Calculated properties

Q: What does LDA give for TiO2 (anatase, 16 f.u.) with 2 of the Ti sites occupied by B and 1 of the O sites vacant (lowest-energy configuration in the search, zero-stress geometry, symmetry P-1) (remark: not checked against measurements)?
A: The calculated energy band gap is 2.2 eV.

Q: What does HSE06 (relaxed in HSE06) + transition-state theory with r²SCAN prefactors give for oxygen vacancy (V_O) in amorphous indium gallium zinc oxide with In:Ga:Zn = 2:3:1 (structure 4, 174 atoms per cell) (remark: a learned potential made the glass; not checked against measurements; corrected for the glass's own relaxation)?
A: The activation energy of diffusion for the defect in the +2 charge state, 100–400 °C is 1.21 eV and the log10 of the diffusion pre-exponential factor D_0 in cm²/s, charge state +2, 100 to 400 °C is -0.7.

Task: estimate the PBEsol on HSE06 geometries result for the aluminum–oxygen complex (Al_Zn–O_i) in InGaZnO4 (indium gallium zinc oxide) (P2/m, No. 10) (Ga and Zn ordered in rows, charge 0, spin 1/2, about C1 symmetry, nucleus: Ga with 4 O at 1.82 to 1.91 Å, 3.43 Å from the atom with the most spin) (remark: this charge is never the stable one).
Answer: e²qQ/h for ⁶⁹Ga -29.9 MHz and spin density integrated over the atom's Voronoi cell 0.002 electrons

Task: estimate the r2SCAN result for Ga-site-doped GaAs (F-43m) with 8.1×10²⁰ Si atoms per cm³ (3.7% of that sublattice) (periodically repeated neutral dopants, lattice constants fixed at the undoped r2SCAN values, no SOC) (remark: not checked against measurements).
Answer: Fermi energy referenced to the CBM (RBA, dopant-free host, same electron density) 0.783 eV and rigid-band density of states at the Fermi level of the undoped host at the same electron concentration 3.8e+21 per eV per cm³

Q: What does RPBE//rev-vdW-DF2 give for SiHF2(ads) on TaSi2(10-12) with Si termination (remark: the same calculation in rev-vdW-DF2 missed its lab check)?
A: The formation energy w.r.t. HF(g) + SiH4(g) + H2(g) is -2.31 eV.

Task: estimate the r²SCAN+rVV10 on rescaled rev-vdW-DF2 geometries result for outward diffusion of H at the Ru(0001) surface (1.7 H atoms/nm², from its most stable site up to 2.15 Å deep to that on the surface).
Answer: energy barrier for the entire pathway, neglecting zero-point vibrational energy 0.01 eV

Task: estimate the HSE06 result for P_Se in free-standing monolayer penta-PdSe2 (remark: a hybrid suits the metal reservoir poorly; not checked against measurements).
Answer: formation energy when neutral (from black P and solid Se) 0.69 eV

Task: estimate the r²SCAN+rVV10 result for polar o-HfO2 with 3.12% of the cations replaced by Ba and 1.56% of the O sites left vacant as compensation (epitaxially strained to the (001) plane of the polar phase at -1% biaxial strain, in its own lowest-energy orientation, single Hf31BaO63 SQS) (remark: not checked against measurements).
Answer: pseudocubic lattice parameter, shortest axis 4.969 Å, intermediate edge length of the pseudocubic cell 5.103 Å and longest pseudocubic axis 5.200 Å